Calculated properties

trigonal ReTiMoS₆ (P3m1, trigonal)
functional: LDA
remark: doubtful: it includes the strain energy of another functional's geometry
formation energy: -0.96 eV per atom

rhombohedral GeSi₅C₆ (R3, rhombohedral)
functional: LAK
remark: doubtful: it includes the strain energy of another functional's geometry
formation energy: -0.18 eV per atom

tetragonal AuGaS₂ (I4̄2d, tetragonal)
functional: rSCAN
formation energy: -0.47 eV per atom

rhombohedral KMg₄As₃ (R3̄m, rhombohedral)
functional: r²SCAN
formation energy: -0.80 eV per atom

tetragonal Cu₂InAuSn₂ (P4̄m2, tetragonal)
functional: HSE06
formation energy: -0.01 eV per atom

BeLi2Br4 (I-42m)
functional: r2SCAN+SOC
formation energy: -1.59 eV per atom

cubic SrPdTe (F4̄3m, cubic)
functional: PET-OMat-S (machine-learned potential)
formation energy: -1.04 eV per atom

monoclinic MgCdSe₂ (Cm, monoclinic)
functional: SOGGA
formation energy: -0.82 eV per atom

MgHg2ZnTe4 (P-4m2)
functional: PBEsol
formation energy: -0.37 eV per atom

triclinic Ag₈Sn₃Ge (P1, triclinic)
functional: PBEsol
formation energy: 0.02 eV per atom

trigonal Ba₃SrNb₂O₉ (P3̄m1, trigonal)
functional: LDA
formation energy: -3.47 eV per atom

rhombohedral RbTlSe (R3m, rhombohedral)
functional: PBEsol
formation energy: -0.69 eV per atom

rhombohedral HfPtS₂ (R3̄m, rhombohedral)
functional: SOGGA
formation energy: -0.84 eV per atom

tetragonal YCu₅Te (P4/mmm, tetragonal)
functional: PBEsol
formation energy: 0.14 eV per atom

hexagonal Ti₃W₃Ge₂Si (P6̄2m, hexagonal)
functional: PBEsol
formation energy: -0.44 eV per atom

tetragonal LaCo₂GeSi (I4mm, tetragonal)
functional: AM05
formation energy: -0.71 eV per atom

Ga6N2Sb3As (P1)
functional: PET-OMAD-S (machine-learned potential)
formation energy: -0.09 eV per atom

SrBi2Se6 (P-31m)
functional: PBEsol
formation energy: -0.42 eV per atom

Cs2CaI4 (I4/mmm)
functional: LDA
remark: doubtful: it includes the strain energy of another functional's geometry
formation energy: -1.87 eV per atom

chalcopyrite CuGaS₂ (I4̄2d, tetragonal)
functional: PET-OMAD-S (machine-learned potential)
formation energy: -0.62 eV per atom

tetragonal InGaTe₅ (I4̄, tetragonal)
functional: r²SCAN
formation energy: -0.31 eV per atom

monoclinic FeIr₃ (P2/m, monoclinic)
functional: optB88-vdW
remark: doubtful: it includes the strain energy of another functional's geometry
formation energy: -0.05 eV per atom

K3LuBr6 (C2/m)
functional: r²SCAN
formation energy: -2.15 eV per atom

Sc2Zr2Ag (I4/mmm)
functional: rev-vdW-DF2
formation energy: -0.12 eV per atom